| compound | space group | system | theory | remark | result |
|---|---|---|---|---|---|
| ZrCuIn | No. 216 | on the lattice of ZrAuIn | HSE06 hybrid DFT | - | density of states within about 0.2 eV of the Fermi level 0.156 states/eV per atom; mean Fermi velocity 2.799 10⁵ m/s |
| HfAuCu$_{4}$ | No. 216 | at 2 GPa | MS-B86bl | - | density of states within about 0.2 eV of the Fermi level 0.511 states/eV per atom |
| Nb$_{3}$B$_{4}$ | No. 71 | +4.5% shear strain between [010] and [001] | HISS | - | density of states within about 0.2 eV of the Fermi level 0.238 states/eV per atom; energy relative to the unstrained cell 17.35 meV/atom; shear stress 12.13 GPa |
| Ti2ZnGa3 | R-3m | on the lattice of Zr2ZnGa3 | r²SCAN+SOC | - | density of states within about 0.2 eV of the Fermi level 0.618 states/eV per atom |
| NbTiC | No. 59 | - | SCAN+rVV10 | - | density of states within about 0.2 eV of the Fermi level 0.576 states/eV per atom |
| V$_{2}$IrCu | No. 123 | - | DFT (PBEsol) | - | density of states within about 0.2 eV of the Fermi level 1.236 states/eV per atom; mean Fermi velocity 3.273 10⁵ m/s; shear modulus (Hill average) 86.78 GPa; Young's modulus (Hill average) 230.7 GPa; elastic constant C11 392.4 GPa; elastic constant C12 104.8 GPa |
| Pt$_{2}$PdSi | No. 69 | - | HSE06 hybrid DFT | - | density of states within about 0.2 eV of the Fermi level 0.167 states/eV per atom |
| La$_{5}$YIn$_{2}$N$_{2}$ | No. 139 | - | DFT (PBEsol) | - | density of states within about 0.2 eV of the Fermi level 0.536 states/eV per atom; shear modulus (Hill average) 47.27 GPa; Young's modulus (Hill average) 117.0 GPa; elastic constant C11 128.5 GPa; elastic constant C12 52.07 GPa; elastic constant C13 41.75 GPa |
| Sc$_{2}$NiAs | No. 38 | -1% biaxial strain in the (001) plane | HSE06 hybrid DFT | - | density of states within about 0.2 eV of the Fermi level 0.364 states/eV per atom; mean Fermi velocity 4.178 10⁵ m/s; energy relative to the unstrained cell 2.352 meV/atom; mean in-plane stress, positive in tension -2.205 GPa |
| In$_{2}$Al$_{3}$P$_{5}$ | No. 166 | - | r2SCAN meta-GGA | - | density of states within about 0.2 eV of the Fermi level 0.387 states/eV per atom |
| W$_{3}$Fe | No. 225 | - | DFT (PBEsol) | not the ground state | density of states within about 0.2 eV of the Fermi level 0.630 states/eV per atom; mean Fermi velocity 2.982 10⁵ m/s; spin polarisation near the Fermi level 23.75 %; shear modulus (Hill average) 117.8 GPa; Young's modulus (Hill average) 310.9 GPa; elastic constant C11 408.7 GPa |
| PtAl6 | C2/m | - | r2SCAN meta-GGA | - | density of states within about 0.2 eV of the Fermi level 0.311 states/eV per atom |
| CaAg$_{3}$Zn$_{2}$ | No. 65 | - | HSEsol+SOC | - | density of states within about 0.2 eV of the Fermi level 0.400 states/eV per atom |
| Pd$_{2}$CdZn$_{6}$ | No. 189 | - | r²SCAN+SOC | - | density of states within about 0.2 eV of the Fermi level 0.280 states/eV per atom |
| SrAgBi | No. 109 | - | DFT-LDA | - | density of states within about 0.2 eV of the Fermi level 0.326 states/eV per atom |
| MoNi$_{2}$Al | No. 194 | - | SCAN | - | density of states within about 0.2 eV of the Fermi level 0.854 states/eV per atom |